Simulation summary

MgZnAl₄O₈ [Cm], +0.75% biaxial strain in the (001) plane
functional: r2SCAN
a-axis lattice constant: 17.05 angstrom
lattice constant b: 3.082 angstrom
cell length c: 5.248 angstrom
ρ: 3.945 g/cm³
average nearest-neighbor distance: 1.893 angstrom
distance from aluminum to the closest atom in its first coordination shell: 1.762 angstrom

Y₃InN₄ [R3̄m], -0.8% uniaxial strain along [0001]
functional: r2SCAN
a-axis lattice constant: 3.448 angstrom
cell length c: 32.78 angstrom
ρ: 6.456 g/cm³
average nearest-neighbor distance: 2.407 angstrom
distance from yttrium to the closest atom in its first coordination shell: 2.395 angstrom
longest Y–neighbour distance in the first coordination sphere: 2.441 angstrom

B₂NP [Cm], -0.75% biaxial strain in the (001) plane
functional: PBEsol
a-axis lattice constant: 10.64 angstrom
lattice constant b: 2.852 angstrom
cell length c: 6.976 angstrom
ρ: 3.259 g/cm³
average nearest-neighbor distance: 1.682 angstrom
distance from boron to the closest atom in its first coordination shell: 1.540 angstrom

Zr₃TiO₈ [Pm3̄m]
functional: PBEsol
a-axis lattice constant: 4.993 angstrom
ρ: 5.997 g/cm³
average nearest-neighbor distance: 2.138 angstrom

InSb [Pmmn]
functional: PBE
a-axis lattice constant: 5.631 angstrom
lattice constant b: 6.133 angstrom
cell length c: 3.265 angstrom
ρ: 6.967 g/cm³
average nearest-neighbor distance: 3.067 angstrom
measured: InSb (cubic, F-43m): density = 5.775 g/cm³ (300 K)

NbRh₂ [P6₄22], at 4.5 GPa
functional: PBE
a-axis lattice constant: 4.827 angstrom
cell length c: 6.776 angstrom
ρ: 10.88 g/cm³
average nearest-neighbor distance: 2.646 angstrom

Sm₄Fe₃B₆ [R3̄m]
functional: PBE
a-axis lattice constant: 5.366 angstrom
cell length c: 22.38 angstrom

CrFeHgZn [P4mm], at 8 GPa
functional: PBEsol
remark: not the ground state
a-axis lattice constant: 3.057 angstrom
cell length c: 5.922 angstrom
ρ: 11.22 g/cm³
average nearest-neighbor distance: 2.565 angstrom
distance from iron to the closest atom in its first coordination shell: 2.495 angstrom
longest Fe–neighbour distance in the first coordination sphere: 2.710 angstrom

γ-Ge₃N₄
functional: PBE
a-axis lattice constant: 8.314 angstrom
ρ: 6.333 g/cm³
average nearest-neighbor distance: 1.945 angstrom
measured: a = 8.213 Å (γ, spinel), density = 6.57 g/cm³ (γ, spinel)

Li₂NiOF₂ [P4/nmm]
functional: PBE+U
a-axis lattice constant: 2.928 angstrom
cell length c: 12.35 angstrom

InGaO₃ [Cm], +1.6% uniaxial strain along [001]
functional: PBEsol
a-axis lattice constant: 12.07 angstrom
lattice constant b: 3.172 angstrom
cell length c: 6.526 angstrom
ρ: 6.447 g/cm³
average nearest-neighbor distance: 1.958 angstrom
distance from oxygen to the closest atom in its first coordination shell: 1.868 angstrom

ErHf₄Fe₅Sn₅ [R3m]
functional: PBE
a-axis lattice constant: 4.415 angstrom
cell length c: 54.55 angstrom

Ge₂Si₃C₃Sn₂ [P3m1], +1.5% biaxial strain in the (0001) plane
functional: rev-vdW-DF2
a-axis lattice constant: 3.335 angstrom
cell length c: 17.75 angstrom
ρ: 4.887 g/cm³
average nearest-neighbor distance: 2.092 angstrom
distance from germanium to the closest atom in its first coordination shell: 2.324 angstrom
longest Ge–neighbour distance in the first coordination sphere: 2.733 angstrom

RbCaClI₂ [P4/mmm], at 4 GPa
functional: PBE
a-axis lattice constant: 5.920 angstrom
cell length c: 5.109 angstrom
ρ: 3.848 g/cm³
average nearest-neighbor distance: 2.988 angstrom
average of the 2 shortest interatomic distances from the Ca site: 2.554 angstrom

Nb₄AsP₃ [C2], -1% biaxial strain in the (010) plane
functional: PBEsol
a-axis lattice constant: 4.690 angstrom
lattice constant b: 11.47 angstrom
cell length c: 4.690 angstrom
ρ: 7.100 g/cm³
average nearest-neighbor distance: 2.516 angstrom
distance from niobium to the closest atom in its first coordination shell: 2.503 angstrom

Nb₇Co₆ mu phase
functional: PBE
a-axis lattice constant: 4.971 angstrom
cell length c: 26.05 angstrom
ρ: 8.971 g/cm³
average nearest-neighbor distance: 2.544 angstrom
distance from cobalt to the closest atom in its first coordination shell: 2.426 angstrom
longest Co–neighbour distance in the first coordination sphere: 3.013 angstrom